First-principles data

[HSE06] m-zirconium dioxide, germanium-fluorine pair (Ge_Zr–F_O), charge 0, spin 1/2, on the O site with 3 Zr at a mean 2.09 Å, about C1 symmetry, nucleus: Zr with 7 O at 2.06 to 2.28 Å, 3.74 Å from the atom with the most spin (remark: this charge is never the stable one): CQ(⁹¹Zr) = -21.0 MHz, asymmetry parameter of the electric-field-gradient (EFG) tensor = 0.21, net unpaired spin inside the atomic Voronoi polyhedron = 0.004 electrons, integrated s spin density inside the atomic PAW sphere = 0.001 electrons, d-orbital spin population in the atom's PAW sphere = 0.003 electrons